Calculated properties

LAK + Boltzmann transport with a constant relaxation time gives YMgAl (space group P-62m) (crystal structure from r2SCAN) (remark: the same calculation in r2SCAN missed its lab check on Hall coefficients for a constant mean free path; the mean Hall coefficient's sign depends on the scattering that is assumed; so anisotropic that a polycrystal's value can lie far from the mean) an ordinary Hall coefficient for B ∥ a and ω_cτ ≪ 1 at 295 K (R_H < 0 for electrons) of -8.58 ×10⁻¹⁰ m³/C, a R_H (ordinary, B → 0, B ∥ c, T = 295 K, negative if electron-like) of 80.3 ×10⁻¹⁰ m³/C and an orientationally averaged weak-field ordinary Hall coefficient at 295 K of 21.1 ×10⁻¹⁰ m³/C.
PBEsol + Boltzmann transport with a constant relaxation time gives ThCr2Si2-type SrCo2Si2 (crystal structure from r2SCAN) (remark: the same calculation in r2SCAN missed its lab check on Hall coefficients for a constant mean free path; the mean Hall coefficient's sign depends on the scattering that is assumed) an ordinary Hall coefficient for B ∥ a and ω_cτ ≪ 1 at 295 K (R_H < 0 for electrons) of 4.11 ×10⁻¹⁰ m³/C, a R_H (ordinary, B → 0, B ∥ c, T = 295 K, negative if electron-like) of -2.28 ×10⁻¹⁰ m³/C and an orientationally averaged weak-field ordinary Hall coefficient at 295 K of 1.98 ×10⁻¹⁰ m³/C.